{"compound": "GeH₆Na₂O₆", "space_group": "R3̄", "method": "r2SCAN, of the electrons alone, at long wavelengths", "refractive index anisotropy (Δn)": 0.038, "refractive index": 1.601}
{"compound": "scandium titanium nitride (ScTi₂N)", "space_group": "Cmmm", "method": "DFT (r2SCAN)", "r2SCAN resistivity of a square wire of width 8 nm at 300 K, including any spin-orbit correction [uOhm cm]": 36.2, "electron Drude lifetime τ_D at T = 300 K from r2SCAN, with spin–orbit correction if any [fs]": 11.1, "phonon contribution to the resistivity at 77 K from Ziman's formula with the r2SCAN functional and any spin-orbit coupling (SOC) correction [uOhm cm]": 2.78, "plasma frequency ω_p (r²SCAN, with any spin-orbit correction) [eV]": 3.72, "temperature coefficient of the phonon-limited resistivity at 300 K (r2SCAN, with any spin-orbit correction) [% per K]": 0.418, "ratio of the largest to the smallest principal resistivity": 1.47}
{"compound": "intermetallic Y₃Ni₆Al₂", "space_group": "Im3̄m", "method": "DFT (r2SCAN)", "density [g/cc]": 6.38, "decomposition energy (negative if stable) [meV per atom]": -14, "energy of cohesion [eV per atom]": 4.84, "density of states at the Fermi energy [per eV per atom]": 0.55}
{"compound": "Ag₂AsCuS₄", "space_group": "I4̄", "method": "r2SCAN, of the electrons alone, at long wavelengths", "refractive index anisotropy (Δn)": 0.095, "refractive index": 3.156}
{"compound": "B₃O₆Sb (201̄)", "space_group": "C2", "method": "r2SCAN+rVV10", "remark": "may be polar", "surface energy γ [J/m2]": 1.05}
{"compound": "Br₄Cl₂SeTl₂ (112)", "space_group": "I4/mmm", "method": "DFT (r2SCAN)", "surface energy γ [J/m2]": 0.09}
{"compound": "intermetallic ScPtAl (101̄2)", "space_group": "P6₃/mmc", "method": "DFT (r2SCAN)", "surface energy γ [J/m2]": 1.43}
{"compound": "gallium telluride (Ga₄Te₃)", "space_group": "Pnnm", "method": "r2SCAN's bands fitted to HSE06's (with spin-orbit coupling)", "band gap used in the calculation (HSE06 with spin-orbit coupling) [eV]": 0.56}